Simulation summary

Ag1 Ir2 Mg3, (110)-oriented film, about 11 Å thick (on the ordered crystal's own axes) / DFT-HSE06 / calculated VBM–CBM gap 0.0 eV
Cr3C in Pnma / HSE12s / calculated VBM–CBM gap 0.0 eV
(1 0 0)-oriented Ga5 In1 N6 surface in C2, no. 5, 14.6 Å film / DFT-HSE06 / calculated VBM–CBM gap 2.4 eV
(1 0 0)-oriented Al2 Mo1 Ti1 surface in Imm2, no. 44, 12.2 Å film / HSEsol / calculated VBM–CBM gap 0.0 eV
Ta2 W1, (110)-oriented film, about 9 Å thick ({611} on the underlying cubic axes), with Mo for the outermost W / BEEF-vdW / calculated VBM–CBM gap 0.0 eV
Co2Cu5 in C2/m, (100) surface, 4.1 Å film / PBEsol+DMFT / calculated VBM–CBM gap 0.0 eV
(1 0 0)-oriented Mn1 W4 surface in I4/m, no. 87, 6.9 Å film / HISS / calculated VBM–CBM gap 0.0 eV
In1 Sb1 Se1 Te2 in R-3m, no. 166 / HSEsol / calculated VBM–CBM gap 0.6 eV
Al1 As1 B2 P2, (100)-oriented film, about 9 Å thick (on the ordered crystal's own axes) / DFT-r2SCAN / calculated VBM–CBM gap 0.0 eV
(0 0 1)-oriented clinopyroxene CoGeO3 surface, 7.4 Å film / DFT-HSE06 / calculated VBM–CBM gap 2.9 eV
Ni2 Y1 Zn4, (100)-oriented film, about 10 Å thick (on the ordered crystal's own axes), with Mg for the outermost Zn / DFT-HSE06 / calculated VBM–CBM gap 0.0 eV
TlInF3 in C2/m, (110) surface, 4.2 Å film / HSEsol / calculated VBM–CBM gap 4.2 eV
(0 1 0)-oriented Ba1 Mg1 O2 surface in Pnma, no. 62, 8.7 Å film / DFT-HSE06 / calculated VBM–CBM gap 3.2 eV
(11-20)-oriented Fe1 Ge1 Ta1 surface in P6_3mc, no. 186, 4.1 Å film / DFT-r2SCAN / calculated VBM–CBM gap 0.0 eV
Sn1 Zr2, (100)-oriented film, about 8 Å thick, with Al for the outermost Sn / DFT-HSE06 / calculated VBM–CBM gap 0.0 eV
Ge2 Hf1 P1 Ti2 Zr3 in Amm2, no. 38 / DFT-HSE06 / calculated VBM–CBM gap 0.0 eV
(0 1 0)-oriented Co4 Ga1 Y4 surface in C2/m, no. 12, 6.0 Å film / HISS / calculated VBM–CBM gap 0.0 eV
(1 0 0)-oriented Mo1 Nb8 W2 surface in C2/m, no. 12, 11.5 Å film / DFT-r2SCAN / calculated VBM–CBM gap 0.0 eV
(0 0 1)-oriented Ag1 Se1 Y2 surface in Cmcm, no. 63, 4.1 Å film / HISS / calculated VBM–CBM gap 0.0 eV
As1 Sb1 Sc1 Y1 in R3m, no. 160 / SCAN+rVV10 / calculated VBM–CBM gap 0.0 eV
Cl2 Ge1 Y2 in R-3m, no. 166, free-standing 2D crystal, 1 layer / HSE06+D3 / calculated VBM–CBM gap 0.6 eV
Nb1 S1 Te1 in Cm, no. 8 / HSE06+D3(BJ) / calculated VBM–CBM gap 0.0 eV
Be1 Mg2 Se1 Te2 in Cm, no. 8 / r2SCAN+D4 / calculated VBM–CBM gap 2.2 eV
(0 1 0)-oriented Ge4 Mo1 Ru1 surface in P2_1/m, no. 11, 7.0 Å film / DFT-r2SCAN / calculated VBM–CBM gap 0.0 eV